Si dangling-bond defect of the Si_2O≡Si type near the interface of HfO2 on Si(001) (0.4 Å into the Si from interface 1, the upper (001) face of Si against HfO2, total charge 0, reaction: Si-H + HF → Si-F + H2) was studied in r²SCAN+rVV10 (remark: one path at one site in one model; not checked against measurements), where its reactant-state energy measured from the neutral passivated site and a gas-phase HF molecule at infinite separation equals -0.17 eV, its ΔETS relative to a lone neutral passivated DB and HF gas equals 0.46 eV, its product-state energy referenced to the isolated neutral passivated defect and gaseous HF equals -1.18 eV and its total-energy change from separated reactants to separated products equals -1.34 eV.

a Si dangling bond backed by three C near the nitrided SiO2/4H-SiC interface on the polar faces (0.7 Å into the 4H-SiC from interface 1, the Si face, (0001), of 4H-SiC against nitrided SiO2, total charge 0, reaction: Si-H + HF → Si-F + H2) was studied in r²SCAN+rVV10 (remark: one path at one site in one model; not checked against measurements), where its reactant-state energy measured from the neutral passivated site and a gas-phase HF molecule at infinite separation equals -0.30 eV, its ΔETS relative to a lone neutral passivated DB and HF gas equals 1.36 eV and its total-energy change from separated reactants to separated products equals -1.42 eV.